pristine Ru(0001), tetrakis(dimethylamido)hafnium adsorbed on a full inhibitor layer of 1-octanethiol (bound by OctSH → C8H17S* + ½ H2; 5.7 per nm²), less one molecule per cell,, 1.57 nm² cell by transition-state theory on optB88-vdW//r2SCAN+rVV10 (remark: not checked against measurements; the reference layer relaxed to a lower form; with estimated vibrations) → log10 k_des (k_des in s⁻¹) for desorption of the intact molecule at 150 °C 10.4, log10 k_des (k_des in s⁻¹) for desorption of the intact molecule at 250 °C 12.1
pristine W(110), H2O adsorbed on a full inhibitor layer of C6H6 (bound by C6H6 → C6H5* + ½ H2; 2.7 per nm²), 1.48 nm² cell, gas at 10 Pa by transition-state theory on rev-vdW-DF2//r2SCAN+rVV10 (remark: r2SCAN+rVV10 missed its lab check on layers' densities and losses; includes a rearrangement of the surface) → log₁₀ of the equilibrium fractional surface coverage of the undissociated molecule at 250 °C, reactions excluded -10.1